Simulation summary

compound; space group; method; result
anti-K2NiF4-type Ca4Bi2O; -; HSEsol; computed bandgap energy 1.4 eV
Fr2Tl2I3Br; Pm; HSE06; "d_min(Tl–first shell) 3.503 Å; longest center-to-vertex distance in the Tl coordination polyhedron 3.675 Å"